[HISS+SOC] BaAgBi (P4/nmm), (100) surface plane, d_slab = 7.5 Å: calculated min. direct gap = 0.571 eV
[EAM (force field)] Ta5W3 (P4/mmm), (110) surface plane, d_slab = 4.6 Å: E_surf = 2.11 J/m2
[GGA-PBEsol] NiCuAl3 (R3m), (11-20) surface plane, d_slab = 8.3 Å: WF = 4.31 eV
[HSE12] La2Au4Ag3 (Fmmm), (001) surface plane, d_slab = 21.7 Å: electronic density of states near the Fermi level (within about 0.2 eV) = 0.370 states/eV per atom